Calculated properties

## AgTeO<sub>2</sub>(NO<sub>3</sub>) [Pbcn], (110) face, top layer Ag, then 2 O, from the bulk band edges
DFT-HSE06 results
ionization energy: 7.27 eV

## (010) X1-gadolinium oxyorthosilicate surface, top layer O, then GdO, from the bulk band edges
DFT-r2SCAN results
ionization energy: 6.74 eV

## (11-2) Cu<sub>3</sub>GaAl<sub>2</sub>Se<sub>6</sub> surface [C2], top layer 3 Se, then Ga<sub>2</sub>Al, 3 Se and 3 Al, from the bulk band edges
DFT-r2SCAN results
ionization energy: 5.28 eV

## (112) CaSn<sub>4</sub>Te<sub>5</sub> surface [I4/mmm], top layer a half-occupied layer of CaTe, then SnTe, from the bulk band edges
DFT-HSE06 results
ionization energy: 3.98 eV

## (20-1) Ag<sub>2</sub>In<sub>2</sub>SeS<sub>3</sub> surface [C2], top layer S, then In, from the bulk band edges
DFT-HSE06 results
ionization energy: 6.31 eV

## Be3N2 [Ia-3], (111) surface, ending in 3 Be over 3 Be and 6 Be, from the bulk band edges
DFT-HSE06 results
ionization energy: 5.17 eV

## (11-20) LiMnFeF<sub>6</sub> surface [P321], top layer a half-occupied layer of F, then Li, from the bulk band edges
r2SCAN+U results
ionization energy: 7.05 eV

## (001) BaSrLaBiO<sub>6</sub> surface [P-1], top layer O, then BaSr, O and O, from the bulk band edges
DFT-r2SCAN results
ionization energy: 4.41 eV